## Ca2YAlO5 (Ima2)
TASK results
computed excess of the least direct gap over the band gap in TASK: 0.00 eV

## SnSrRaO<sub>4</sub> (C2/m)
TASK results
computed excess of the least direct gap over the band gap in TASK: 0.00 eV

## Cd2B2O5 (P-1)
TASK results
computed excess of the least direct gap over the band gap in TASK: 0.03 eV

## NaIrS2 (R-3m)
TASK results
computed excess of the least direct gap over the band gap in TASK: 0.08 eV

## matlockite-type strontium fluoride chloride
TASK results
computed excess of the least direct gap over the band gap in TASK: 0.00 eV

## lithium metathioborate (LiBS<sub>2</sub>) (Fmmm)
TASK results
computed excess of the least direct gap over the band gap in TASK: 0.00 eV

## SrAs<sub>2</sub>O<sub>6</sub> (P-31m)
TASK results
computed excess of the least direct gap over the band gap in TASK: 0.28 eV

## AlLaBaO<sub>4</sub> (I4mm)
TASK results
computed excess of the least direct gap over the band gap in TASK: 0.11 eV